DFT results

crystal	space group	case	functional	remark	result
diamond cubic Si	Fd-3m	Pd on Si's site	r²SCAN with HSE06 band edges	unreliable, as a larger cell changes the relaxation energy greatly	reorganization energy for electron capture by the q = +1 defect 0.19 eV; average phonon energy for electron capture in charge state +1 33 meV
β-silicon nitride	-	carbon-for-silicon substitution next to a titanium-for-silicon substitution (CSi–TiSi), net spin 0 μB at charge 0 and 1 μB at charge -1, in a metastable form at charge -1	HISS	such values missed their lab check	reorganisation energy λ for q = 0, starting at the q = -1 equilibrium geometry 0.85 eV; dimensionless Huang–Rhys coupling constant S for the defect relaxing in charge state 0 from its charge -1 geometry 11; ħΩ (charge 0, 0/-1 configuration coordinate) 70 meV; reorganisation energy λ for q = -1, starting at the q = 0 equilibrium geometry 0.85 eV; dimensionless Huang–Rhys coupling constant S for the defect relaxing in charge state -1 from its charge 0 geometry 11; ħΩ (charge -1, 0/-1 configuration coordinate) 67 meV
rutile TiO2	P42/mnm	Fe on Ti's site, net spin 5 μB at charge -1 and 4 μB at charge -2	DD-r²SCAN	depends on the cell's size; such values missed their lab check	reorganisation energy λ for q = -1, starting at the q = -2 equilibrium geometry 0.83 eV; dimensionless Huang–Rhys coupling constant S for the defect relaxing in charge state -1 from its charge -2 geometry 20; ħΩ (charge -1, -1/-2 configuration coordinate) 33 meV; ħΩ (charge -2, -1/-2 configuration coordinate) 30 meV
monoclinic hafnium oxide	-	titanium-for-hafnium substitution next to hydrogen in an interstitial position (Ti_Hf–H_i), net spin 0 μB at charge -1 and 1 μB at charge -2, in a metastable form at charge -2	r²SCAN	one charge is never the lowest (negative U); the pair isn't bound at some charges; such values missed their lab check	reorganisation energy λ for q = -1, starting at the q = -2 equilibrium geometry 0.98 eV; dimensionless Huang–Rhys coupling constant S for the defect relaxing in charge state -1 from its charge -2 geometry 22; ħΩ (charge -1, -1/-2 configuration coordinate) 37 meV; ħΩ (charge -2, -1/-2 configuration coordinate) 39 meV
β-Ga2O3	C2/m	Hf on Ga's site next to a vacancy of O, on the Ga site with 6 O neighbours at a mean 2.00 Å and the O site with 4 Ga neighbours at a mean 2.01 Å, net spin 1 μB at charge +2 and 0 μB at charge +1, in a metastable form at charge +2 and +1	r²SCAN	one charge is never the lowest (negative U); the pair isn't bound at some charges; such values missed their lab check	reorganisation energy λ for q = +2, starting at the q = +1 equilibrium geometry 1.11 eV; dimensionless Huang–Rhys coupling constant S for the defect relaxing in charge state +2 from its charge +1 geometry 41; ħΩ (charge +2, +2/+1 configuration coordinate) 22 meV; reorganisation energy λ for q = +1, starting at the q = +2 equilibrium geometry 1.11 eV; dimensionless Huang–Rhys coupling constant S for the defect relaxing in charge state +1 from its charge +2 geometry 36; ħΩ (charge +1, +2/+1 configuration coordinate) 25 meV
aluminum nitride	-	iridium-for-aluminum substitution (IrAl), net spin 1 μB at charge -3 and 0 μB at charge -4	HISS	an unsure charge correction; such values missed their lab check	reorganisation energy λ for q = -3, starting at the q = -4 equilibrium geometry 0.87 eV; dimensionless Huang–Rhys coupling constant S for the defect relaxing in charge state -3 from its charge -4 geometry 26; ħΩ (charge -3, -3/-4 configuration coordinate) 28 meV; reorganisation energy λ for q = -4, starting at the q = -3 equilibrium geometry 0.80 eV; dimensionless Huang–Rhys coupling constant S for the defect relaxing in charge state -4 from its charge -3 geometry 23; ħΩ (charge -4, -3/-4 configuration coordinate) 28 meV
monoclinic zirconia	P21/c, #14	strontium-for-zirconium substitution (SrZr), net spin 0 μB at charge 0 and 1 μB at charge -1, in a metastable form at charge -1	HISS	one charge is never the lowest (negative U); such values missed their lab check	reorganisation energy λ for q = -1, starting at the q = 0 equilibrium geometry 4.02 eV
4H-silicon carbide	-	silicon on the carbon site next to fluorine in an interstitial position (Si_C–F_i), on the hexagonal site of C, net spin 1 μB at charge 0 and 0 μB at charge -1	HSE	one charge is never the lowest (negative U); such values missed their lab check	reorganisation energy λ for q = 0, starting at the q = -1 equilibrium geometry 0.56 eV; dimensionless Huang–Rhys coupling constant S for the defect relaxing in charge state 0 from its charge -1 geometry 11; ħΩ (charge 0, 0/-1 configuration coordinate) 45 meV; reorganisation energy λ for q = -1, starting at the q = 0 equilibrium geometry 0.70 eV; dimensionless Huang–Rhys coupling constant S for the defect relaxing in charge state -1 from its charge 0 geometry 13; ħΩ (charge -1, 0/-1 configuration coordinate) 52 meV